DFT results

With r²SCAN, we obtain for ZnSeO4 (Pnma) an electron density-of-states effective mass of 0.43 m_e, an effective density of states for electrons at room temperature of 7.1e+18 cm⁻³, an energy separation to the next conduction band of 1.68 eV, an effective mass of holes of 2.8 m_e, a m*_DOS,h of 4.7 m_e and a valence band effective density of states N_v at room temperature of 2.5e+20 cm⁻³. Calculations on ordered MoSe0.5S1.5 (P3m1) with r²SCAN+rVV10 yield an electron density-of-states effective mass of 2.0 m_e, an effective density of states for electrons at room temperature of 7.3e+19 cm⁻³, an energy separation to the next conduction band of 0.45 eV, an effective mass of holes of 0.86 m_e, a m*_DOS,h of 0.85 m_e and a valence band effective density of states N_v at room temperature of 2e+19 cm⁻³. With r²SCAN, we obtain for Ba2Pa2O7 (Imma) an electron density-of-states effective mass of 9.5 m_e, an effective density of states for electrons at room temperature of 7.3e+20 cm⁻³, an energy separation to the next conduction band of 0.06 eV, an effective mass of holes of 1.1 m_e, a m*_DOS,h of 1.1 m_e and a valence band effective density of states N_v at room temperature of 2.9e+19 cm⁻³. With r²SCAN, we obtain for ordered Na0.25Li0.75NbO3 (Im-3) an electron density-of-states effective mass of 1.1 m_e, an effective density of states for electrons at room temperature of 2.8e+19 cm⁻³, an energy separation to the next conduction band of 0.00 eV, an effective mass of holes of 5.8 m_e, a m*_DOS,h of 23 m_e and a valence band effective density of states N_v at room temperature of 2.8e+21 cm⁻³. With r²SCAN+rVV10, we obtain for Rb3Bi2Cl6F3 (P-3m1) an electron density-of-states effective mass of 0.69 m_e, an effective density of states for electrons at room temperature of 1.4e+19 cm⁻³, an energy separation to the next conduction band of 0.73 eV, an effective mass of holes of 1.4 m_e, a m*_DOS,h of 2.5 m_e and a valence band effective density of states N_v at room temperature of 1e+20 cm⁻³. Calculations on K2Tl(HF2)F4 (P-1) with r²SCAN yield an electron density-of-states effective mass of 0.91 m_e, an effective density of states for electrons at room temperature of 2.2e+19 cm⁻³, an effective mass of holes of 5.6 m_e, a m*_DOS,h of 6.6 m_e, a valence band effective density of states N_v at room temperature of 4.2e+20 cm⁻³ and a VB1–VB2 splitting of 0.06 eV. With r²SCAN, we obtain for K4SrU3O12 (Im-3m) an electron density-of-states effective mass of 19 m_e, an effective density of states for electrons at room temperature of 2.1e+21 cm⁻³, an energy separation to the next conduction band of 0.00 eV, an effective mass of holes of 2.4 m_e, a m*_DOS,h of 7.8 m_e and a valence band effective density of states N_v at room temperature of 5.4e+20 cm⁻³. With r²SCAN, we obtain for CaMgOS (Pca21) an electron density-of-states effective mass of 1.1 m_e, an effective density of states for electrons at room temperature of 2.7e+19 cm⁻³, an energy separation to the next conduction band of 0.36 eV, an effective mass of holes of 1.1 m_e, a m*_DOS,h of 2.4 m_e and a valence band effective density of states N_v at room temperature of 9.1e+19 cm⁻³. Calculations on LiSc2Cl6 (R3) with r²SCAN yield an electron density-of-states effective mass of 11 m_e, an effective density of states for electrons at room temperature of 8.9e+20 cm⁻³, a gap to the next-higher conduction band in the same spin channel of 0.03 eV, a ΔE from CBM to opposite-spin CBM of 0.07 eV, an effective mass of holes of 2.9 m_e and a m*_DOS,h of 2.5 m_e. With r²SCAN+rVV10, we obtain for Rb2Tl3GaBr6 (C2/m) an electron density-of-states effective mass of 0.77 m_e, an effective density of states for electrons at room temperature of 1.7e+19 cm⁻³, an energy separation to the next conduction band of 0.47 eV, an effective mass of holes of 0.80 m_e, a m*_DOS,h of 1.6 m_e and a valence band effective density of states N_v at room temperature of 5.1e+19 cm⁻³. Calculations on TlIn4I5 (R-3m) with r²SCAN+rVV10 yield an electron density-of-states effective mass of 0.61 m_e, an effective density of states for electrons at room temperature of 1.2e+19 cm⁻³, an energy separation to the next conduction band of 0.53 eV, an effective mass of holes of 0.29 m_e, a m*_DOS,h of 0.69 m_e and a valence band effective density of states N_v at room temperature of 1.4e+19 cm⁻³. Calculations on K4Al2Nb11O20F (I4/mmm) with r²SCAN yield an electron density-of-states effective mass of 7.4 m_e, an effective density of states for electrons at room temperature of 5.1e+20 cm⁻³, an energy separation to the next conduction band of 0.01 eV, an effective mass of holes of 4.1 m_e, a m*_DOS,h of 7.5 m_e and a valence band effective density of states N_v at room temperature of 5.2e+20 cm⁻³.